Calculated properties

Co-Pt-Ag-Al compound CoPtAgAl [F-43m, No. 216], (110) surface, slab thickness = 4.3 Å by MACE-MPA-0 (machine-learned potential) => γ_surf 1.05 J/m²
defect chalcopyrite HgGa2Te4 [I-4], Cd substituting for Ga (site 1 of 2), 1 in 10 by PBE+D4 (remark: doubtful: it includes the strain energy of another functional's geometry) => energy of substitution 0.63 eV
rutile SnO2 [P42/mnm], (100) surface, 7.1 Å film by DFT-PBEsol => γ_surf 1.30 J/m²
wurtzite MgTe, (10-10) surface, slab thickness = 16.0 Å by DFT-PBE => electron affinity χ 3.43 eV